HSEsol predicts that GdNaSe$_2$ [R$\bar{3}$m, No. 166] has a net magnetic moment of 1.8 μB per atom.

DFT (LDA) predicts that infinite-layer NiLaO$_2$ (+2.4% [001] uniaxial strain, lateral dimensions fixed) has a net magnetic moment of 0.0 μB per atom.

vdW-DF predicts that Nb2Co8NiAl [P3m1] has a net magnetic moment of 0.3 μB per atom.

DFT-HSE06 predicts that CrZn$_2$S$_4$ [P1, No. 1] (remark: not the ground state) has a net magnetic moment of 0.1 μB per atom.

DFT-r2SCAN gives SnMn$_4$C$_2$As [P$\bar{6}$m2, No. 187] (using the Mn$_4$GeC$_2$As cell parameters) a net magnetic moment of 1.1 μB per atom.

DFT-PBEsol predicts that Pd$_5$Mn [Amm2, No. 38] (-1.5% uniaxial strain parallel to [100]) has a net magnetic moment of 0.0 μB per atom.

DFT-PBEsol predicts that Ni$_5$PdPtCo [P4/mmm, No. 123] (+1% [110] uniaxial strain, lateral dimensions fixed) has a net magnetic moment of 0.7 μB per atom.

DFT-HSE06 gives VAu4 [C2/m] (+1% biaxial strain in the (100) plane) a net magnetic moment of 0.0 μB per atom. When unstrained VAu4 (I4/m) is measured, the saturation moment per atom is 0.2 μB (approximate, one of several experimental values).

DFT-PBEsol gives Ti$_2$CoSe$_4$ [C2/m, No. 12] a net magnetic moment of 0.1 μB per atom.

OFR2 gives Pt$_4$FeNi$_3$ [P4/mmm, No. 123] a net magnetic moment of 0.8 μB per atom.

DFT-r2SCAN gives Ni$_8$IrCoNb$_2$ [P$\bar{4}$m2, No. 115] (+0.8% uniaxial strain parallel to [100]) a net magnetic moment of 0.3 μB per atom.

DFT-HSE06 predicts that Ni$_{17}$La$_2$ [R$\bar{3}$m, No. 166] has a net magnetic moment of 0.5 μB per atom.